Computed values

Formula	Case	Method	Remark	Result
monoclinic ZrO₂	N on the O site, charge +2, spin 1/2, on the O site with 3 Zr at a mean 2.09 Å, about C1 symmetry, nucleus: O with 1 N at 1.38 Å and 3 Zr at 2.29 to 2.30 Å, 1.38 Å from the atom with the most spin	r2SCAN on HSE06 geometries	-	¹⁷O CQ -11.4 MHz; Voronoi atomic spin population ρ 0.128 electrons
the reaction Hf(N(CH3)2)4* → Hf(N(CH3)2)3* + N(CH3)2* on Hf/N-terminated HfN(100)	-	optB88-vdW//rev-vdW-DF2	this method puts whole depositions too far uphill; the program warned about an electronic state	reaction energy at infinite separation of the adsorbed species -0.20 eV
freestanding (001)-oriented Hf₀.₅Zr₀.₅O₂ thin film 6 cation layers thick, cut from the ferroelectric orthorhombic Pca2_1 phase	c-axis polarization, plane-by-plane Hf/Zr alternation, 1 extra Cl⁻ on the + surface and as many extra H⁺ on the − surface per 26 Å² cell	r2SCAN+rVV10	the same calculation in HSE06 missed its lab check; sensitive to the arrangement of H; the k-mesh can miss a band edge	IP (bulk VBM, P⁺ surface) 7.20 eV; E_vac − E_VBM(bulk) at the negative polar surface 6.78 eV
bare W(110)	surface W atom (bonded to 10 W, and to 2 C of the adsorbate; 0.1 Å above the adsorbate-free surface's top heavy atom) beside intact adsorbed pyrrole, coverage 0.88 per nm²	r2SCAN+rVV10	-	shortest W–W bond length 2.71 Å; maximum W–W bond length 3.24 Å; substrate–adsorbate bond distance d(W–C) 2.45 Å